optB88-vdW run on ZrNbCAs (P-3m1), (11-20) surface, 8.4 Å film finished: near-Fermi-level density of states (DOS, window half-width ≈ 0.2 eV) = 0.365 states/eV per atom